crystal & space group & system & functional & remark & work function [eV] \\
\hline
TaAu & P4/mmm, #123 & (101)-oriented surface, 11.8 Å thick & PBEsol & - & 4.75 \\
Rh$_2$CuAl$_3$ & P4/mmm, #123 & (101)-oriented surface, 11.2 Å thick & PBEsol & - & 4.19 \\
Nb8Ru & I4/mmm & (101) surface, 9.2 Å film & r2SCAN & - & 3.66 \\
Zr$_2$TaSi$_2$ & P4/mbm, #127 & (100)-oriented surface, 17.1 Å thick & HSE06 & - & 3.69 \\
ScCuB & Cmcm, #63 & (100)-oriented surface, 3.4 Å thick & r2SCAN+D3(BJ)-ATM & - & 3.49 \\
LiO$_3$ & Imm2, #44 & (100)-oriented surface, 6.8 Å thick & HSE06 & - & 5.36 \\
Ca$_5$Ag$_4$Zn & - & film, in (101) orientation,, parent-cubic {510} orientation, thickness of about 7 Å, with replacement of the outermost silver by gold & N12 & - & 3.06 \\
SrNiIn$_4$ & Cmcm, #63 & (110)-oriented surface, 4.3 Å thick & SOGGA & - & 3.57 \\
LuLaO$_2$ & R$\bar{3}$m, #166 & (11$\bar{2}$0)-oriented surface, 10.1 Å thick & r2SCAN & - & 2.96 \\
BaCaGe & Pnma, #62 & (100)-oriented surface, 12.7 Å thick & r2SCAN & doubtful & 3.60 \\
Ti$_3$Ir$_2$Pt & - & film, in (101) orientation,, thickness ≈ 11 Å, indexed as {301} in the underlying tetragonal cell, Co substituted for the outermost Ir & r2SCAN & doubtful & 4.18 \\
Ti2GaC & R-3m & (11-20) surface, 4.6 Å film & PBEsol & - & 3.73 \\
SrBiAs & Cmcm, #63 & (001)-oriented surface, 6.5 Å thick & HSE12 & - & 3.82 \\
Y$_4$CTe$_2$ & C2/m, #12 & (001)-oriented surface, 7.3 Å thick & r2SCAN & - & 2.73 \\
LaYNi$_4$Sn$_2$ & P$\bar{6}$m2, #187 & (11$\bar{2}$0)-oriented surface, 10.9 Å thick & vdW-DF2 & - & 4.16 \\
Tl$_2$HgSiTe$_4$ & I$\bar{4}$2m, #121 & (001)-oriented surface, 10.5 Å thick & r2SCAN & - & 5.10 \\
HfTiSSe3 & - & sheet & PBEsol & - & 5.36 \\
Ti3VC2N2 & Cm & (010) surface, 7.4 Å film & HISS & - & 3.58 \\
Zr$_4$CuSe$_4$S$_4$ & F$\bar{4}$3m, #216 & (001)-oriented surface, 15.6 Å thick & r2SCAN & - & 4.58 \\
Sc5PSe4 & I4/m & (100) surface, 8.5 Å film & PBEsol & - & 3.07 \\
CaMg$_6$Y$_2$ & P6/mmm, #191 & (11$\bar{2}$0)-oriented surface, 13.5 Å thick & PBEsol & - & 3.77 \\
PtPd$_3$ & I4/mmm, #139 & (100)-oriented surface, 7.8 Å thick & r2SCAN+SOC & - & 5.22 \\
RuNi$_4$Al$_5$ & P4/mmm, #123 & (101)-oriented surface, 11.4 Å thick & PBEsol & - & 4.44 \\
RuCo$_6$ & R$\bar{3}$, #148 & (10$\bar{1}$1)-oriented surface, 12.4 Å thick & r2SCAN & - & 4.45 \\